{"formula": "orthorhombic ordered W0.4Mo0.6 (010)", "sg": "Fmmm, orthorhombic", "case": "d_slab = 4.4 Å", "xc": "PBEsol", "electronic density of states near the Fermi level (within about 0.2 eV) [states/eV per atom]": 1.082}
{"formula": "tetragonal Al2CoCu", "sg": "P4/mmm, tetragonal", "xc": "LDA", "electronic density of states near the Fermi level (within about 0.2 eV) [states/eV per atom]": 0.490, "average band velocity magnitude at E_F [10⁵ m/s]": 4.383}
{"formula": "tetragonal AuHf2 (001)", "sg": "I4/mmm, tetragonal", "case": "d_slab = 5.8 Å", "xc": "LDA", "electronic density of states near the Fermi level (within about 0.2 eV) [states/eV per atom]": 1.958}
{"formula": "VAsBr", "sg": "P3m1", "xc": "LDA (VWN)", "electronic density of states near the Fermi level (within about 0.2 eV) [states/eV per atom]": 1.058, "average band velocity magnitude at E_F [10⁵ m/s]": 2.217, "highest spin magnetic moment among all atomic sites [Bohr magnetons]": 0.001}
{"formula": "orthorhombic ordered W0.5Mo0.5Ge0.5Si1.5", "sg": "Amm2, orthorhombic", "xc": "PBEsol", "electronic density of states near the Fermi level (within about 0.2 eV) [states/eV per atom]": 0.101}
{"formula": "Ni3IrGe2Si2", "sg": "I4mm", "case": "(100) surface, 6.9 Å film", "xc": "PBE", "electronic density of states near the Fermi level (within about 0.2 eV) [states/eV per atom]": 0.508}
{"formula": "CsCl-type CoFe", "xc": "vdW-DF-cx", "electronic density of states near the Fermi level (within about 0.2 eV) [states/eV per atom]": 0.854, "average band velocity magnitude at E_F [10⁵ m/s]": 3.507, "electron spin polarization in an energy window around E_F [%]": -62.11, "highest spin magnetic moment among all atomic sites [Bohr magnetons]": 2.720, "experimental value": "ordered moment = 3 μB (CuZn type, for Fe, ordered state)"}
{"formula": "Au3Pd", "case": "(111)-oriented film, ~9 Å thick, outermost Au replaced by Fe", "xc": "PBEsol", "remark": "doubtful", "electronic density of states near the Fermi level (within about 0.2 eV) [states/eV per atom]": 0.743}